Simulation summary

Compound	Space group	System	Functional	Remark	Result
Cu₃Ba₃Si₂	R-3m, rhombohedral	neutral missing Ba atom (18-fold site), 32-atom supercell	r2SCAN	-	mean density of states in a window of roughly ±0.4 eV centred on EF 0.326 states/eV per atom
(110) Pt₈Ta surface	I4/mmm, tetragonal	slab thickness = 17.7 Å	HSE06	doubtful: it includes the strain energy of another functional's geometry	surface formation energy 1.9 J/m^2
Sc5Ir4Pd	P4/mmm	(110) surface, 4.5 Å film	r2SCAN	-	surface formation energy 1.7 J/m^2
ZnCdMgS₃	Cm, monoclinic	neutral Mg antisite on the Cd site, 36-atom supercell, elemental reference states	HSE06	doubtful: it includes the strain energy of another functional's geometry	E_f -1.6 eV
Ni₂PtRu	I-4m2, tetragonal	-	MACE-MPA-0 (machine-learned potential)	-	ΔEf 0.0 eV per atom
Ta3W2Mo2	P-1	-	r2SCAN+SOC	doubtful: it includes the strain energy of another functional's geometry	ΔEf -0.1 eV per atom
AlIn₃Cd₂O₈	R-3m, rhombohedral	substitutional Sn on the In site, 1 in every 6 substituted	LDA	-	theoretical largest Eg near the Fermi energy 0.953 eV; theoretical energy gap between occupied and unoccupied states 0.000 eV
VTi₃N₄	Pm-3m, cubic	-	r2SCAN	doubtful: the cells may be in different spin or electronic states, so their differences needn't come from the stated change	mean density of states in a window of roughly ±0.4 eV centred on EF 0.488 states/eV per atom; Hill shear modulus 184.2 GPa; modulus of elasticity (Hill average) 454.2 GPa; energy relative to the composition-weighted average of TiN and VN in their Fm-3m forms -22.25 meV/atom
gamma-Mg₂GeO₄	-	substitutional B on the Ge site, 1 in every 8 substituted	HSE06	-	cell spin magnetic moment 1 μ_B; largest local magnetic moment (spin contribution) 0.205 μ_B
CeScSi	I4/mmm	-	PBEsol	-	ΔEf -0.5 eV per atom
Au4Ag5InSn2	P3m1	Ga substituting for Sn (site 1 of 2), 1 in 8	r2SCAN	-	mean density of states in a window of roughly ±0.4 eV centred on EF 0.290 states/eV per atom
Ti3C2O	C2/m	(010) surface, 4.5 Å film	HSE06	-	mean density of states in a window of roughly ±0.2 eV centred on EF 0.223 states/eV per atom
D03 GaFe₃	-	substitutional Mo on the Ga site, 1 in every 8 substituted	r2SCAN	doubtful	ΔE_sub 0.7 eV
Li2MgZnN2	R3m	(11-20) surface, 5.2 Å film	PET-OMat-S (machine-learned potential)	-	surface formation energy 1.2 J/m^2
Bi₂Sb₃GaTe₉	Cm, monoclinic	2D sheet, 1-layer	HSE06+D3(BJ)	doubtful: this k-mesh is coarse for a metal	conduction band minimum below the vacuum level 4.6 eV
Na2MgSnSe4	I-4	-	PBEsol	-	C44 11.12 GPa
GeGa₄Se₇	Pc, monoclinic	neutral missing Ga atom (site 1 of 4), 48-atom supercell, elemental reference states	HSE06	doubtful: it includes the strain energy of another functional's geometry	E_f 3.4 eV
WTa₂HfC₄	P2/m, monoclinic	-	HISS+SOC	doubtful: it includes the strain energy of another functional's geometry	energy relative to the composition-weighted average of Ta₃WC₄ and Hf₃WC₄ in their R-3m forms -23.11 meV/atom
GaCo₃Mg₂	R-3m, rhombohedral	neutral Mg antisite on the Ga site, 24-atom supercell	PBEsol+DMFT	-	largest local d moment surviving at long times in the paramagnet 0.707 μ_B; largest instantaneous d-shell magnetic moment 1.500 μ_B
La3BiSe2	P-3m1	Te substituting for Se, 1 in 8	HSE06	-	mean density of states in a window of roughly ±0.4 eV centred on EF 0.384 states/eV per atom
Ni₂IrHf₅	Fmmm, orthorhombic	neutral missing Hf atom (15-fold site), 32-atom supercell	HSE06	-	mean density of states in a window of roughly ±0.4 eV centred on EF 0.696 states/eV per atom
BaAs₃	P2₁/c, monoclinic	-	rev-vdW-DF2	-	theoretical Eg (direct) 1.196 eV
(001) PdV surface	P4/nmm, tetragonal	slab thickness = 5.9 Å	optB86b-vdW	-	vacuum work function 5.1 eV
Ta₃TiO₆	R-3, rhombohedral	substitutional P on the O site (4-fold site), 1 in every 24 substituted	PBEsol	doubtful	cell spin magnetic moment 0.493 μ_B; largest local magnetic moment (spin contribution) 0.023 μ_B
Pd₃Se₂	R32, rhombohedral	-	PBEsol	-	C33 162.8 GPa; C44 36.60 GPa; Poisson's ratio (Voigt–Reuss–Hill average) 0.354; longitudinal wave velocity of the polycrystalline aggregate 4.236 km/s; transverse acoustic velocity vT in polycrystalline form 2.015 km/s; θD^el 255.9 K
CsTiTe2	C2/c	-	BEEF-vdW	-	magnetization M 0.2 Bohr magnetons per atom
Ga2SeS	Imm2	sheet, 2 layers	vdW-DF2	-	hole conductivity effective mass (directional harmonic mean) 2.730 m_0
(100) Nb₂ZrHfSi₂ surface	I4mm, tetragonal	slab thickness = 5.7 Å	PBEsol	-	theoretical electronic band gap 0.0 eV
(010) ordered Sr₀.₅Ca₀.₅Ga surface	Amm2, orthorhombic	slab thickness = 8.2 Å	r2SCAN	-	mean density of states in a window of roughly ±0.2 eV centred on EF 0.572 states/eV per atom
ordered Zr₀.₇₅Ti₀.₂₅As	P3m1, trigonal	neutral missing Ti atom, 32-atom supercell, elemental reference states	HSE06	doubtful: it includes the strain energy of another functional's geometry	E_f 2.4 eV
NiPdCo	P3m1, trigonal	-	r2SCAN	-	mean density of states in a window of roughly ±0.4 eV centred on EF 0.987 states/eV per atom; spin polarization near the Fermi level -67.84 %; largest local magnetic moment (spin contribution) 2.025 μ_B
SnAgAuInBi	P3m1	-	PET-MAD-S 1.6 (machine-learned potential)	-	ΔEf 0.1 eV per atom